DFT-HSE06 gives Co<sub>2</sub>ZnSi<sub>2</sub> [P4/mbm, tetragonal] a computed energy band gap of 0.0 eV.